Crystal; System; Method; Remark; Segregation energy relative to a substitutional site in bulk Al3Sc (negative = favorable segregation) [eV]
Al3Sc (L12, Cu3Au structure type), Σ5 (210)[001] symmetric tilt GB, Ag on Al site; replacing the least crowded aluminum atom, one solute atom for every 1.12 nm²; DFT-r2SCAN; not checked against measurements; -0.59